First-principles data

r2SCAN meta-GGA predicts that neutral Au_Ca (next to 2 Au and 14 Zn) in Ca3Au2Zn9 (C2/m, monoclinic) (calculated in a cell of 28 atoms) has a density of states within about 0.4 eV of the Fermi energy of 0.354 states/eV per atom. r2SCAN meta-GGA gives Sb_Si (site 1 of 2) in Ti2SiMoC4 (P3m1, trigonal) (on 1 of 6 sublattice sites) a density of states within about 0.4 eV of the Fermi energy of 0.383 states/eV per atom. AM05 predicts that Ni_Ir (site 5 of 5) in Ir5Co9 (P3m1, trigonal) (with 20% nickel) has a density of states within about 0.4 eV of the Fermi energy of 1.209 states/eV per atom, a spin polarization ratio near the Fermi energy of -18.18 %, a net spin magnetization integrated over the cell of 15.78 μ_B and a highest spin magnetic moment among all atomic sites of 1.687 μ_B. DFT-LDA predicts that Hf2ZrV2Se10 (C2/m, monoclinic) has a density of states within about 0.4 eV of the Fermi energy of 0.519 states/eV per atom, a spin polarization ratio near the Fermi energy of 66.43 % and a highest spin magnetic moment among all atomic sites of 1.304 μ_B. DFT (PBEsol) gives Zr4CoNi3Ge4 (I-42m, tetragonal) a density of states within about 0.4 eV of the Fermi energy of 0.688 states/eV per atom and a mixing enthalpy with respect to P4/nmm ZrCoGe and P4/nmm ZrNiGe of 4.631 meV/atom. HISS predicts that Mn_Pd in B2 PdAl (Pm-3m, cubic) (on 1 of 16 sublattice sites) has a density of states within about 0.4 eV of the Fermi energy of 0.281 states/eV per atom. SOGGA predicts that ScV3Ir12 (Im-3m, cubic) has a density of states within about 0.4 eV of the Fermi energy of 0.622 states/eV per atom and a mixing enthalpy with respect to Pm-3m VIr3 and Pm-3m ScIr3 of -20.51 meV/atom. HISS predicts that neutral Sn_Ge in In2SnGeTe4 (P2/m, monoclinic) (calculated in a cell of 32 atoms) has a density of states within about 0.4 eV of the Fermi energy of 0.336 states/eV per atom. HSE12 predicts that Bi_Pt in Cu3Au-type Pt3In (with 8.33% bismuth) has a density of states within about 0.4 eV of the Fermi energy of 0.212 states/eV per atom. r2SCAN meta-GGA predicts that Fe8Ga (Immm, orthorhombic) has a density of states within about 0.4 eV of the Fermi energy of 0.633 states/eV per atom, a spin polarization ratio near the Fermi energy of -47.42 % and a highest spin magnetic moment among all atomic sites of 2.781 μ_B. AM05+U predicts that CaFe2Si2 (Fmmm, orthorhombic) has a density of states within about 0.4 eV of the Fermi energy of 0.913 states/eV per atom, a spin polarization ratio near the Fermi energy of -35.89 % and a highest spin magnetic moment among all atomic sites of 0.680 μ_B. HSE12s predicts that rhombohedral elemental antimony has a density of states within about 0.4 eV of the Fermi energy of 0.106 states/eV per atom. HSE06 hybrid DFT predicts that Co_Cu in Ag2CuSiS4 (I-4, tetragonal) (on 1 of 4 sublattice sites) has a density of states within about 0.4 eV of the Fermi energy of 0.314 states/eV per atom, a net spin magnetization integrated over the cell of 0.000 μ_B and a highest spin magnetic moment among all atomic sites of 2.554 μ_B. r2SCAN+SOC gives Sc_Zr in ZrZn3 (P6_3/mmc, hexagonal) (on 1 of 6 sublattice sites) a density of states within about 0.4 eV of the Fermi energy of 0.381 states/eV per atom. DFT (PBEsol) gives Mg_Sn in Ag6SnSb (P4/mmm, tetragonal) (on 1 of 4 sublattice sites) (remark: doubtful) a density of states within about 0.4 eV of the Fermi energy of 0.298 states/eV per atom. DFT (PBEsol) gives Mg6CrNiO8 (P4/mmm, tetragonal) a density of states within about 0.4 eV of the Fermi energy of 0.156 states/eV per atom, a spin polarization ratio near the Fermi energy of -29.56 % and a highest spin magnetic moment among all atomic sites of 2.868 μ_B. vdW-DF-cx gives Ta2NbW4 (Cm, monoclinic) a density of states within about 0.4 eV of the Fermi energy of 0.651 states/eV per atom. HSE06 hybrid DFT predicts that In_Al in Zn3Al (I4/mmm, tetragonal) (on 1 of 8 sublattice sites) has a density of states within about 0.4 eV of the Fermi energy of 0.289 states/eV per atom. DFT (PBEsol) gives Hf_Nb (next to 2 C and 4 N) in TiNb3C2N2 (I4/mmm, tetragonal) (on 1 of 12 sublattice sites) a density of states within about 0.4 eV of the Fermi energy of 0.394 states/eV per atom. DFT (PBEsol) predicts that YRhPt2 (P4/mmm, tetragonal) has a density of states within about 0.4 eV of the Fermi energy of 0.836 states/eV per atom. HSE06 hybrid DFT gives neutral N_i in Ta4Al2CN (P-3m1, trigonal) (calculated in a cell of 32 atoms) a density of states within about 0.4 eV of the Fermi energy of 0.220 states/eV per atom. r2SCAN meta-GGA predicts that Bi_Ti in AlB2-type titanium diboride (on 1 of 8 sublattice sites) has a density of states within about 0.4 eV of the Fermi energy of 0.217 states/eV per atom. r2SCAN+D3(BJ)-ATM gives neutral Sc_Pt (next to 2 Si) in Sc3Pt7Si4 (P-1, triclinic) (calculated in a cell of 28 atoms) a density of states within about 0.4 eV of the Fermi energy of 0.445 states/eV per atom. DFT (PBEsol) gives a neutral O interstitial in Pd5Sn7 (I4mm) (36-atom cell) a density of states within about 0.4 eV of the Fermi energy of 0.360 states/eV per atom.